Computed values

[LDA] CsKTaBr4I2 [I-4m2]: formation energy per atom = -1.49 eV/atom
[PBEsol] VNi6Ge6 [P6/mmm]: elastic tensor component C13 = 111.3 GPa, elastic tensor component C33 = 376.9 GPa, elastic tensor component C44 = 77.95 GPa, maximum local spin moment = 1.488 μB, polycrystalline Poisson's ratio ν (Hill average) = 0.299, polycrystalline longitudinal elastic wave velocity v_l = 5.703 km s⁻¹
[HSE06] Zr3TiWSi3 [P-6c2], Nb substituting for Ti, 1 in 4: substitution energy = 0.07 eV
[HSE06] ordered Cd0.5Zn0.5S [Pmm2], substitutional P on the S site (next to 4 Cd), 1 in every 12 substituted (remark: doubtful): total magnetization of the cell = 0.500 μB, maximum local spin moment = 0.122 μB
[MACE-MPA-0 (machine-learned potential)] La3Cu [Pnma]: atomic volume = 31.2 Å³ per atom
[PBEsol] Y6Rh5Ga [Immm], (001) surface, 21.7 Å film: mean density of states in a window of roughly ±0.2 eV centred on E_F = 0.607 states/eV per atom
[r2SCAN] CsRbBi2S4 [C2], (100) surface, 15.7 Å film: average distance from each atom to its closest neighbor = 2.753 Å, separation of the film's two opposite outermost atomic planes = 14.07 Å, shortest nearest-neighbor distance = 2.537 Å
[r2SCAN+rVV10] La2MoO6 [P21/c], neutral missing O atom (site 3 of 3), 36-atom host supercell, chemical potentials taken from the elemental phases (remark: doubtful: it includes the strain energy of another functional's geometry): defect formation enthalpy ΔH_f = 4.36 eV